Computed values

We ran CCSD(T)//ωB97X-D3(BJ) on the reaction FeBr(CO)(g) + e⁻ → FeBr⁺(g) + CO(g) + 2e⁻ (remark: not checked against measurements) and found that its thermochemical threshold energy at 0 K is 9.51 eV.